crystal  space group  theory  result
HgPt2I6  P1  r2SCAN+rVV10  ΔH_f -0.2 eV per atom
monoclinic trivanadium tetrasulfide (V₃S₄)  #12  r2SCAN+rVV10  max. atomic moment 1.81 μ_B; μ_0M 0.00 T; magnitude of the spin polarization at the Fermi level 0.0 %; energy gain of the FM state over the most stable alternative spin configuration -118 meV per magnetic atom